Simulation summary

Compound	Space group	Method	Volume per atom [A^3/atom]
ordered BaZn₀.₅Cd₀.₅OS	Cm	SevenNet-0+D3(BJ) (machine-learned potential)	22.8
Cs2Sr2STe2	C2/m	DFT-HSE06	47.3